We ran rev-vdW-DF2 on ScCl2 adsorbed on Al/Sc-terminated Al3Sc(111) and found that its shortest Sc-Al distance (adsorbate Sc, surface Al) is 2.70 Å, its shortest Sc-Sc bond length at the adsorbate/surface interface is 3.58 Å, its shortest Cl-Sc distance (adsorbate Cl, surface Sc) is 2.63 Å and its length of the Sc–Cl bond in the adsorbed state is 2.44 Å.